DFT results

## FeRh2Ge, film, in (100) orientation,, film thickness ~8 Å, plane indexed on the ordered lattice
HSE06 results
DOS near E_F (about ±0.2 eV): 0.343 states/eV per atom
spin polarization near E_F: -2.38 %
maximum local spin moment: 3.644 Bohr magnetons

## Ta2NiAl3 (space group P63/mmc), (10-10) surface plane, d_slab = 13.2 Å
LDA results
DOS near E_F (about ±0.2 eV): 0.576 states/eV per atom

## Sc2AgGa2 (space group P4/mbm)
r²SCAN+D3(BJ)-ATM results
DOS near E_F (about ±0.2 eV): 0.598 states/eV per atom

## Ta2PtPd4 (space group C2/m), (100) surface, 8.9 Å film
HSE06 results
DOS near E_F (about ±0.2 eV): 0.462 states/eV per atom